Calculations on a Ga vacancy near the interface of Al2O3 on GaN(0001) (4.2 Å into the GaN from interface 2, the N face, (000-1), of GaN against Al2O3, at a site bonded to 4 N) with TASK (remark: one site in one model; the same calculation in HSE06 missed its lab check) yield a thermodynamic charge-state transition energy (0/-1) from the valence band top of GaN of 0.93 eV, a thermodynamic charge-state transition energy (-1/-2) from the valence band top of GaN of 1.29 eV and a thermodynamic charge-state transition energy (-2/-3) from the valence band top of GaN of 1.71 eV.
With HISS, we obtain for an O vacancy near the SiO2/polar-GaN interfaces (0.7 Å into the amorphous SiO2 from interface 1, the Ga face, (0001), of GaN against SiO2) (remark: one site in one model; one charge is only metastable; includes a wider rearrangement of the stack; the same calculation in HSE06 missed its lab check) a thermodynamic charge-state transition energy (-1/-2) from the valence band top of GaN of 4.37 eV.
Calculations on an N vacancy near the Si3N4/polar-GaN interfaces (5.3 Å into the amorphous Si3N4 from interface 2, the N face, (000-1), of GaN against Si3N4, at a site bonded to 3 Si) with TASK (remark: one site in one model; includes a wider rearrangement of the stack; the defect moves or rebonds away from this site; the same calculation in HSE06 missed its lab check) yield a thermodynamic charge-state transition energy (+1/0) from the valence band top of GaN of 1.75 eV.